Calculated properties

At the HISS level, Sr7CaP4 (R3m) (remark: doubtful: it includes the strain energy of another functional's geometry) shows an enthalpy of mixing ΔH_mix from the R-3m end members Sr2P and Ca2P of 1.225 meV per atom.